Relaxed structures from a DFT study of these cases:
- C on Si's site with added H near the interface of Si3N4 on Si(001)
- C on Si's site near the interface of Si3N4 on Si(001)

They can include metastable forms and reference structures, such as a clean host or a free molecule. Learned potentials proposed many of the starting structures, and made any amorphous part.

A periodic cell (CH19N72Si162, charge -1), relaxed in r2SCAN:
254
Lattice="11.5491 0 0 0 11.5491 0 0.5542 0.4135 28.1478" pbc="T T T"
N 6.871 3.53 0.022
Si 6.567 8.948 0.043
N 11.405 5.028 0.088
N 6.559 10.636 0.114
H 0.128 5.984 0.286
N 4.051 3.929 0.459
N 4.169 0.227 0.569
Si 9.72 0.455 0.799
Si 9.927 4.562 0.979
Si 9.723 8.465 0.97
Si 2.493 3.457 1.143
Si 5.654 3.798 1.213
Si 2.561 11.518 1.235
Si 2.84 7.722 1.332
Si 5.659 11.416 1.41
Si 5.234 7.832 1.556
Si 9.981 2.369 2.218
Si 2.151 5.659 2.343
Si 9.787 6.39 2.381
Si 5.911 5.805 2.517
Si 9.65 10.202 2.486
Si 6.012 1.918 2.579
Si 2.192 9.638 2.577
Si 2.287 1.804 2.705
Si 5.745 9.681 2.935
Si 8.057 2.162 3.734
Si 0.215 6.052 3.696
Si 0.223 2.15 3.787
Si 7.901 6.05 3.79
Si 0.129 9.886 3.764
Si 3.991 5.77 3.894
Si 7.854 9.845 3.969
Si 4.167 1.929 4.059
Si 3.868 9.734 4.226
Si 0.218 4.108 5.112
Si 7.964 4.077 5.135
Si 0.22 7.923 5.128
Si 0.2 0.225 5.195
Si 7.927 0.271 5.24
Si 4.079 3.926 5.31
Si 3.986 7.7 5.328
Si 7.9 7.885 5.269
Si 4.037 0.122 5.501
Si 9.874 4.059 6.528
Si 9.853 0.181 6.609
Si 2.096 4.029 6.575
Si 6.052 4.03 6.575
Si 2.058 7.845 6.625
Si 5.965 7.837 6.616
Si 9.892 7.853 6.553
Si 2.046 0.204 6.698
Si 6.044 0.188 6.697
Si 9.866 2.151 7.932
Si 9.891 5.949 7.949
Si 9.894 9.762 7.948
Si 6.015 2.146 7.998
Si 2.082 2.153 8.004
Si 2.099 5.929 7.975
Si 6.009 5.93 7.977
Si 2.112 9.769 7.987
Si 6.014 9.758 7.988
Si 7.961 2.148 9.319
Si 4.048 2.152 9.321
Si 4.045 5.944 9.312
Si 7.956 5.958 9.295
Si 7.968 9.708 9.297
Si 4.056 9.786 9.325
Si 0.19 2.152 9.382
Si 0.232 5.91 9.387
Si 0.238 9.778 9.398
Si 7.997 11.687 10.539
Si 4.075 0.189 10.632
Si 0.283 0.215 10.712
Si 4.051 4.06 10.72
Si 7.951 4.086 10.692
Si 4.043 7.848 10.705
Si 7.906 7.819 10.733
Si 0.263 4.029 10.819
Si 11.759 7.826 10.758
Si 6.082 0.187 11.833
Si 6.009 4.058 12.008
Si 9.858 11.679 11.969
Si 2.227 0.298 12.104
Si 9.846 4.066 12.102
Si 2.143 7.85 12.128
Si 5.946 7.825 12.101
Si 9.818 7.787 12.113
Si 2.217 4.016 12.224
Si 6.03 2.061 13.144
Si 9.867 2.059 13.282
Si 2.095 9.87 13.346
Si 5.983 9.886 13.255
Si 9.806 9.765 13.354
Si 5.892 5.885 13.528
Si 2.143 5.95 13.597
Si 9.806 5.919 13.598
Si 2.328 2.132 13.696
Si 7.884 2.017 14.471
Si 11.761 2.021 14.623
H 4.564 2.261 14.574
Si 4.057 10.127 14.578
Si 7.859 9.75 14.667
Si 11.711 9.79 14.717
Si 7.799 5.843 14.916
Si 11.76 5.928 14.992
Si 4.015 5.891 15.073
C 3.613 2.187 15.179
Si 4.092 8.248 15.938
Si 7.811 11.742 15.898
Si 7.818 3.722 16.046
Si 11.591 11.724 16.04
Si 3.872 0.5 16.078
Si 11.666 3.795 16.109
Si 7.746 7.874 16.135
Si 11.824 7.985 16.244
Si 3.822 3.598 16.511
H 9.591 9.794 17.137
Si 9.628 0.681 17.287
Si 9.741 3.155 17.272
Si 9.716 8.303 17.297
Si 5.942 11.759 17.315
Si 5.858 8.546 17.43
Si 2.339 8.688 17.389
Si 1.935 11.792 17.41
Si 6.107 3.189 17.605
Si 1.739 3.294 17.749
N 5.957 10.175 18.099
N 2.094 10.251 18.265
N 6.255 1.542 18.446
N 1.55 1.63 18.505
N 2.747 7.442 18.547
N 5.626 7.414 18.738
H 6.383 6.743 18.837
H 6.663 10.171 18.844
N 9.766 4 18.868
N 6.604 4.319 18.913
H 11.557 7.191 18.908
N 1.296 4.529 18.951
N 3.987 5.103 19.423
Si 4.158 6.837 19.394
N 11.104 9.896 19.443
Si 9.89 11.158 19.4
Si 1.332 7.34 19.539
Si 8.183 4.066 19.65
Si 9.798 8.713 19.602
Si 11.291 4.245 19.756
Si 1.22 10.151 19.79
Si 0.728 1.359 20.065
N 8.715 10.069 20.114
Si 6.391 1.68 20.195
Si 5.335 4.291 20.161
N 10.619 0.853 20.269
Si 2.442 4.899 20.255
H 9.999 1.636 20.448
N 7.791 2.623 20.607
N 1.611 8.738 20.556
N 5.074 2.694 20.683
N 0.461 2.921 20.659
N 1.724 6.339 20.819
N 1.558 11.533 20.82
H 3.984 10.247 20.868
N 9.278 7.76 20.982
H 6.111 8.664 21.034
N 8.361 5.051 21.07
N 4.142 7.17 21.178
N 10.924 5.071 21.268
N 5.976 0.558 21.495
Si 2.566 7.727 21.525
N 5.757 5.086 21.645
H 6.498 5.773 21.581
Si 8.331 9.214 21.59
Si 9.568 6.149 21.668
N 6.604 9.213 21.738
N 3.066 4.375 21.805
N 3.972 10.394 21.88
Si 11.225 3.494 22.044
Si 8.272 3.591 21.981
Si 4.868 1.791 22.142
Si 4.269 5.699 22.198
Si 2.634 11.471 22.224
Si 5.686 10.571 22.284
N 3.154 1.572 22.363
N 9.759 2.783 22.373
H 11.589 8.747 22.459
Si 2.488 3.106 22.827
H 11.023 11.564 22.797
N 11.304 7.974 23.049
N 2.408 8.075 23.115
N 0.804 3.044 23.214
N 8.955 9.539 23.223
N 9.274 6.418 23.407
N 7.972 3.811 23.701
N 8.215 0.942 23.849
N 5.431 2.029 23.803
Si 9.81 8.084 23.819
N 2.092 10.835 23.808
N 10.887 11.521 23.807
Si 9.088 2.418 23.894
N 4.211 5.941 23.907
Si 1.099 7.429 23.93
N 6.043 10.821 23.996
N 1.349 5.786 24.094
H 4.435 7.923 24.232
Si 9.222 11.078 24.168
Si 2.665 9.244 24.315
Si 6.58 0.879 24.433
N 3.072 3.524 24.367
H 0.587 5.273 24.527
Si 8.381 5.328 24.468
Si 2.819 5.198 24.74
N 4.299 8.819 24.691
Si 11.975 2.738 24.837
Si 0.794 11.535 24.772
N 7.034 6.302 24.88
Si 5.487 5.638 25.009
N 10.265 2.513 25.062
Si 4.459 2.792 25.057
N 1.404 8.428 25.327
Si 5.555 9.768 25.282
N 1.287 1.482 25.532
N 10.095 8.393 25.547
N 5.235 4.133 25.78
N 8.808 10.833 25.847
N 11.941 4.074 25.907
N 9.112 4.892 26
N 11.886 10.71 26.146
N 6.579 1.008 26.18
Si 10.296 3.723 26.242
N 3.925 1.726 26.306
N 6.983 8.837 26.279
Si 11.662 9.031 26.259
Si 8.82 9.221 26.349
Si 6.764 7.073 26.439
N 2.813 5.329 26.483
N 4.75 10.578 26.518
N 5.188 6.514 26.564
Si 2.307 1.711 26.936
Si 5.041 0.633 26.995
H 4.042 10.037 26.997
Si 8.006 11.935 27.023
Si 4.444 5.054 27.065
Si 1.417 4.567 27.159
H 10.232 3.253 27.622
Si 8.59 5.087 27.674
N 7.789 6.582 27.682
Si 12.004 11.07 27.825
N 9.042 1.318 27.896
N 2.063 3.175 27.937
H 3.014 8.32 28.048
N 11.609 9.24 28.026
N 2.046 11.876 27.992
H 7.768 2.976 28.119
H 8.379 7.313 28.069
N 8.849 8.999 28.06

A periodic cell (CH19N72Si162, charge -1), relaxed in r2SCAN:
254
Lattice="11.5491 0 0 0 11.5491 0 0.5542 0.4135 28.1478" pbc="T T T"
N 6.856 3.532 0.028
Si 6.559 8.943 0.036
N 11.398 5.024 0.086
N 6.552 10.632 0.119
H 0.109 5.985 0.275
N 4.031 3.939 0.464
N 4.15 0.211 0.569
Si 9.708 0.453 0.8
Si 9.918 4.555 0.975
Si 9.714 8.465 0.968
Si 2.473 3.462 1.145
Si 5.635 3.801 1.215
Si 2.541 11.517 1.238
Si 2.806 7.724 1.338
Si 5.641 11.408 1.41
Si 5.205 7.83 1.545
Si 9.957 2.366 2.22
Si 2.116 5.666 2.362
Si 9.762 6.385 2.38
Si 5.878 5.809 2.521
Si 9.624 10.197 2.489
Si 5.98 1.917 2.575
Si 2.153 9.637 2.588
Si 2.256 1.806 2.705
Si 5.711 9.671 2.932
Si 8.021 2.164 3.726
Si 0.168 6.055 3.723
Si 0.188 2.146 3.796
Si 7.868 6.052 3.788
Si 0.085 9.876 3.788
Si 3.959 5.774 3.904
Si 7.818 9.841 3.964
Si 4.135 1.931 4.058
Si 3.836 9.731 4.228
Si 0.164 4.103 5.13
Si 7.915 4.075 5.13
Si 0.147 0.224 5.207
Si 7.873 0.271 5.224
Si 0.141 7.922 5.181
Si 4.035 3.925 5.314
Si 3.938 7.702 5.343
Si 7.847 7.885 5.272
Si 3.995 0.123 5.497
Si 9.807 4.053 6.542
Si 9.778 0.185 6.604
Si 2.049 4.027 6.579
Si 6.006 4.027 6.579
Si 2.005 7.847 6.64
Si 5.921 7.838 6.63
Si 9.787 7.858 6.622
Si 2.003 0.205 6.693
Si 5.999 0.188 6.695
Si 9.78 2.139 7.939
Si 2.029 2.148 8.002
Si 5.961 2.143 8.001
Si 2.035 5.924 7.981
Si 5.952 5.923 7.986
Si 9.783 5.919 7.997
Si 2.051 9.78 7.991
Si 5.958 9.766 7.997
Si 9.769 9.807 7.991
Si 3.996 2.151 9.321
Si 3.99 5.95 9.307
Si 4.004 9.785 9.324
Si 7.882 2.148 9.357
Si 11.665 2.13 9.351
Si 7.843 5.916 9.383
Si 11.704 5.903 9.38
Si 7.845 9.765 9.399
Si 11.697 9.798 9.364
Si 4.006 0.187 10.632
Si 7.837 0.216 10.688
Si 11.736 0.209 10.7
Si 3.983 4.066 10.709
Si 3.995 7.851 10.701
Si 11.668 7.855 10.699
Si 7.813 4.022 10.809
Si 11.7 3.995 10.775
Si 7.835 7.82 10.77
Si 5.88 0.271 12.037
Si 2.043 7.885 12.035
Si 9.786 11.685 11.997
Si 2.147 0.257 12.061
Si 2.109 3.985 12.127
Si 9.781 4.066 12.119
Si 5.884 7.811 12.127
Si 9.78 7.787 12.108
Si 5.826 4.033 12.169
Si 9.791 2.063 13.302
Si 2.081 9.848 13.34
Si 5.954 9.859 13.296
Si 1.961 5.956 13.391
Si 9.786 9.756 13.362
Si 2.394 2.104 13.582
Si 5.601 2.115 13.564
Si 5.897 5.912 13.597
Si 9.815 5.931 13.6
H 3.236 5.977 14.158
Si 7.769 2.034 14.554
Si 11.794 2.023 14.61
Si 4.041 10.024 14.609
Si 7.854 9.737 14.687
Si 11.708 9.778 14.71
C 4.002 2.097 14.815
Si 7.827 5.863 14.927
Si 11.769 5.933 14.976
Si 4.907 5.816 15.772
Si 7.85 11.723 15.929
Si 3.998 0.483 15.961
Si 4.166 8.175 15.982
Si 11.636 11.72 16.022
Si 7.877 3.772 16.078
Si 11.734 3.801 16.094
Si 7.756 7.871 16.166
Si 0.32 7.982 16.24
Si 4.013 3.526 16.339
H 9.633 9.795 17.137
Si 9.685 0.688 17.28
Si 9.807 3.159 17.259
Si 9.754 8.303 17.285
Si 5.997 11.75 17.343
Si 2.006 0.255 17.361
Si 2.41 8.681 17.374
Si 5.893 8.578 17.489
Si 6.17 3.189 17.602
Si 1.835 3.263 17.694
N 5.993 10.199 18.17
N 2.164 10.265 18.23
N 6.304 1.542 18.453
N 1.611 1.619 18.473
N 2.801 7.447 18.553
H 6.395 6.725 18.801
N 5.696 7.464 18.827
N 9.822 3.994 18.857
N 6.653 4.316 18.921
N 1.377 4.499 18.914
H 11.606 7.184 18.878
H 6.699 10.205 18.915
N 4.047 5.112 19.417
Si 4.21 6.851 19.411
N 11.159 9.896 19.414
Si 9.946 11.155 19.386
Si 1.376 7.34 19.518
Si 8.235 4.06 19.642
Si 9.849 8.711 19.591
Si 11.357 4.24 19.731
Si 1.278 10.155 19.758
Si 0.784 1.357 20.039
N 8.774 10.072 20.108
N 10.674 0.855 20.248
Si 6.433 1.683 20.198
Si 5.389 4.299 20.164
Si 2.496 4.896 20.233
H 10.052 1.638 20.416
N 1.648 8.739 20.537
N 7.84 2.616 20.601
N 0.514 2.918 20.642
N 5.12 2.704 20.689
N 1.754 6.329 20.795
N 1.61 11.533 20.796
H 4.009 10.23 20.87
N 9.323 7.76 20.974
H 6.167 8.696 20.977
N 8.404 5.048 21.061
N 10.967 5.063 21.247
N 4.162 7.165 21.194
N 6.008 0.562 21.498
Si 2.582 7.717 21.519
H 6.522 5.798 21.587
Si 8.37 9.215 21.577
N 5.796 5.095 21.654
Si 9.609 6.145 21.657
N 6.642 9.222 21.713
N 3.1 4.373 21.795
N 4.003 10.392 21.879
Si 11.259 3.486 22.023
Si 8.308 3.591 21.971
Si 4.899 1.795 22.14
Si 4.297 5.696 22.199
Si 2.665 11.471 22.215
Si 5.718 10.57 22.274
N 3.184 1.572 22.355
N 9.794 2.782 22.37
H 11.6 8.751 22.465
Si 2.514 3.105 22.815
H 11.031 11.564 22.792
N 11.315 7.971 23.046
N 2.413 8.077 23.107
N 0.829 3.039 23.203
N 8.972 9.536 23.221
N 9.294 6.411 23.401
N 7.995 3.806 23.69
N 8.229 0.94 23.85
N 5.447 2.027 23.808
Si 9.821 8.079 23.816
N 2.107 10.838 23.8
N 10.899 11.518 23.803
Si 9.11 2.413 23.885
N 4.225 5.937 23.908
Si 1.11 7.428 23.927
N 6.063 10.814 23.991
N 1.363 5.785 24.082
H 4.444 7.922 24.22
Si 9.234 11.075 24.168
Si 2.675 9.246 24.305
Si 6.594 0.876 24.433
N 3.086 3.522 24.362
H 0.598 5.269 24.505
Si 8.395 5.321 24.461
Si 2.83 5.196 24.733
N 4.307 8.815 24.684
Si 11.989 2.741 24.825
Si 0.806 11.536 24.765
N 7.045 6.293 24.878
Si 5.498 5.631 25.01
N 10.281 2.507 25.058
Si 4.469 2.788 25.057
N 1.412 8.43 25.323
Si 5.562 9.765 25.274
N 1.295 1.483 25.526
N 10.1 8.39 25.546
N 5.24 4.13 25.787
N 8.814 10.831 25.848
N 11.947 4.08 25.893
N 9.112 4.877 26.001
N 11.893 10.711 26.14
N 6.578 0.999 26.181
Si 10.306 3.716 26.237
N 3.926 1.726 26.309
N 6.986 8.833 26.276
Si 11.667 9.032 26.254
Si 8.823 9.218 26.347
Si 6.771 7.069 26.435
N 2.814 5.33 26.477
N 4.751 10.572 26.511
N 5.196 6.511 26.563
Si 2.307 1.714 26.933
Si 5.037 0.626 26.994
H 4.039 10.028 26.98
Si 8.002 11.93 27.025
Si 4.441 5.056 27.064
Si 1.415 4.572 27.151
H 10.259 3.249 27.62
Si 8.583 5.078 27.671
N 7.792 6.578 27.682
Si 11.995 11.073 27.819
N 9.032 1.32 27.898
N 2.056 3.179 27.933
N 11.6 9.245 28.023
N 2.035 11.881 27.991
H 7.744 2.976 28.122
H 8.387 7.307 28.066
H 2.974 8.318 28.056
N 8.842 8.997 28.059

A periodic cell (CH19N72Si162, charge -1), relaxed in r2SCAN:
254
Lattice="11.5491 0 0 0 11.5491 0 0.5542 0.4135 28.1478" pbc="T T T"
N 6.869 3.533 0.027
Si 6.568 8.946 0.038
N 11.408 5.027 0.089
N 6.56 10.634 0.117
H 0.123 5.987 0.279
N 4.045 3.937 0.463
N 4.163 0.218 0.57
Si 9.719 0.453 0.799
Si 9.927 4.56 0.976
Si 9.723 8.466 0.968
Si 2.487 3.461 1.144
Si 5.649 3.801 1.215
Si 2.553 11.517 1.236
Si 2.826 7.722 1.335
Si 5.653 11.411 1.41
Si 5.223 7.831 1.55
Si 9.973 2.368 2.216
Si 2.134 5.665 2.359
Si 9.776 6.387 2.382
Si 5.896 5.808 2.523
Si 9.64 10.197 2.489
Si 5.999 1.917 2.577
Si 2.172 9.633 2.582
Si 2.274 1.806 2.702
Si 5.729 9.675 2.935
Si 8.044 2.159 3.73
Si 0.189 6.054 3.719
Si 0.209 2.147 3.788
Si 7.887 6.049 3.792
Si 0.107 9.871 3.779
Si 3.976 5.771 3.904
Si 7.838 9.84 3.967
Si 4.151 1.929 4.056
Si 3.851 9.729 4.227
Si 0.191 4.102 5.123
Si 7.942 4.071 5.134
Si 0.179 0.221 5.191
Si 7.906 0.267 5.233
Si 0.168 7.92 5.175
Si 4.055 3.922 5.312
Si 3.958 7.7 5.341
Si 7.873 7.883 5.274
Si 4.012 0.121 5.495
Si 9.842 4.048 6.54
Si 9.832 0.178 6.599
Si 2.072 4.023 6.579
Si 6.029 4.022 6.574
Si 2.028 7.843 6.642
Si 5.944 7.836 6.625
Si 9.821 7.854 6.618
Si 2.021 0.2 6.694
Si 6.019 0.185 6.686
Si 9.835 2.132 7.933
Si 2.048 2.144 8.003
Si 5.983 2.137 7.993
Si 2.062 5.919 7.983
Si 5.981 5.919 7.977
Si 9.83 5.915 7.993
Si 2.074 9.775 7.995
Si 5.982 9.766 7.987
Si 9.832 9.803 7.988
Si 4.015 2.144 9.316
Si 7.925 2.122 9.317
Si 4.021 5.945 9.302
Si 4.028 9.783 9.32
Si 11.703 2.143 9.38
Si 0.194 5.897 9.398
Si 7.885 5.91 9.356
Si 0.195 9.768 9.405
Si 7.895 9.786 9.353
Si 4.021 0.182 10.63
Si 0.211 0.204 10.707
Si 7.862 0.212 10.678
Si 7.885 3.989 10.748
Si 4.008 4.059 10.7
Si 4.028 7.848 10.694
Si 7.922 7.849 10.694
Si 0.217 4.012 10.822
Si 11.752 7.815 10.766
Si 5.897 0.273 12.03
Si 5.982 7.875 12.012
Si 9.805 11.68 11.996
Si 2.165 0.248 12.066
Si 5.905 3.974 12.073
Si 9.804 4.06 12.117
Si 2.141 7.813 12.131
Si 9.806 7.779 12.106
Si 2.184 4.027 12.194
Si 9.809 2.058 13.302
Si 6.052 5.929 13.344
Si 2.089 9.838 13.342
Si 5.965 9.857 13.285
Si 9.803 9.75 13.359
Si 2.41 2.099 13.585
Si 5.617 2.12 13.555
Si 2.117 5.926 13.604
Si 9.788 5.923 13.601
H 4.781 5.923 14.12
Si 7.777 2.018 14.542
Si 11.804 2.031 14.62
Si 4.045 10.017 14.604
Si 7.861 9.735 14.67
Si 11.713 9.771 14.722
C 4.013 2.101 14.815
Si 7.8 5.852 14.908
Si 11.758 5.936 14.99
Si 3.115 5.857 15.768
Si 7.85 11.712 15.924
Si 3.994 0.489 15.96
Si 4.069 8.155 15.963
Si 11.638 11.721 16.024
Si 7.857 3.751 16.071
Si 11.719 3.818 16.099
Si 7.743 7.872 16.143
Si 3.976 3.53 16.348
Si 11.853 7.972 16.258
H 9.587 9.792 17.147
Si 9.68 0.687 17.277
Si 9.796 3.16 17.257
Si 9.732 8.3 17.288
Si 5.984 11.736 17.323
Si 1.995 0.27 17.378
Si 5.847 8.533 17.431
Si 2.379 8.721 17.41
Si 6.155 3.173 17.599
Si 1.821 3.273 17.699
N 5.947 10.161 18.111
N 2.147 10.292 18.264
N 6.291 1.526 18.447
N 1.595 1.629 18.485
N 2.792 7.495 18.593
H 6.409 6.737 18.831
N 5.665 7.426 18.768
N 9.807 3.995 18.856
N 6.634 4.312 18.908
N 1.359 4.505 18.926
H 11.588 7.192 18.901
H 6.635 10.144 18.872
N 4.024 5.113 19.414
Si 4.191 6.852 19.411
N 11.141 9.899 19.418
Si 9.927 11.159 19.387
Si 1.358 7.356 19.54
Si 8.22 4.061 19.638
Si 9.831 8.715 19.592
Si 11.342 4.243 19.733
Si 1.254 10.167 19.784
Si 0.766 1.363 20.046
N 8.755 10.075 20.109
N 10.656 0.859 20.247
Si 6.421 1.678 20.194
Si 5.368 4.295 20.156
Si 2.478 4.902 20.239
H 10.035 1.642 20.421
N 7.824 2.62 20.598
N 0.496 2.921 20.648
N 1.618 8.752 20.57
N 5.105 2.698 20.679
N 1.75 6.34 20.808
N 1.586 11.544 20.818
H 4.002 10.247 20.869
N 9.309 7.764 20.975
H 6.143 8.677 21.012
N 8.391 5.051 21.056
N 10.955 5.07 21.249
N 4.164 7.171 21.193
N 6 0.562 21.497
Si 2.584 7.729 21.525
N 5.784 5.09 21.644
H 6.52 5.782 21.579
Si 8.359 9.219 21.58
Si 9.597 6.149 21.655
N 6.631 9.221 21.723
N 3.093 4.377 21.797
N 3.993 10.397 21.88
Si 11.25 3.494 22.027
Si 8.297 3.594 21.969
Si 4.891 1.796 22.139
Si 4.292 5.698 22.199
Si 2.656 11.477 22.223
Si 5.708 10.573 22.279
N 3.178 1.577 22.36
N 9.784 2.786 22.367
H 11.605 8.738 22.447
Si 2.508 3.11 22.818
H 11.035 11.564 22.793
N 11.318 7.974 23.048
N 2.421 8.076 23.116
N 0.823 3.047 23.206
N 8.97 9.54 23.22
N 9.29 6.416 23.398
N 7.99 3.812 23.689
N 8.228 0.944 23.849
N 5.447 2.031 23.805
Si 9.822 8.084 23.813
N 2.107 10.839 23.807
N 10.899 11.522 23.803
Si 9.105 2.419 23.884
N 4.226 5.939 23.908
Si 1.112 7.431 23.93
N 6.06 10.82 23.994
N 1.363 5.788 24.089
H 4.447 7.925 24.227
Si 9.235 11.079 24.166
Si 2.676 9.247 24.313
Si 6.593 0.88 24.432
N 3.084 3.525 24.363
H 0.599 5.272 24.515
Si 8.394 5.328 24.46
Si 2.832 5.199 24.736
N 4.31 8.819 24.69
Si 11.988 2.744 24.828
Si 0.805 11.538 24.768
N 7.046 6.3 24.877
Si 5.5 5.634 25.01
N 10.279 2.514 25.055
Si 4.47 2.792 25.056
N 1.414 8.431 25.327
Si 5.565 9.769 25.278
N 1.295 1.486 25.528
N 10.103 8.393 25.544
N 5.244 4.132 25.785
N 8.816 10.834 25.846
N 11.949 4.079 25.9
N 9.116 4.886 25.997
N 11.892 10.713 26.142
N 6.584 1.005 26.18
Si 10.305 3.722 26.236
N 3.93 1.728 26.307
N 6.99 8.837 26.277
Si 11.669 9.034 26.255
Si 8.827 9.221 26.346
Si 6.773 7.072 26.435
N 2.82 5.331 26.48
N 4.756 10.577 26.515
N 5.199 6.513 26.564
Si 2.311 1.715 26.933
Si 5.043 0.631 26.994
H 4.045 10.034 26.987
Si 8.009 11.933 27.024
Si 4.448 5.057 27.064
Si 1.421 4.572 27.154
H 10.244 3.252 27.618
Si 8.591 5.084 27.67
N 7.796 6.582 27.681
Si 12.004 11.073 27.821
N 9.042 1.319 27.898
N 2.064 3.179 27.934
N 11.609 9.244 28.024
N 2.044 11.88 27.99
H 7.761 2.978 28.122
H 8.389 7.311 28.066
H 2.997 8.315 28.052
N 8.851 8.999 28.058
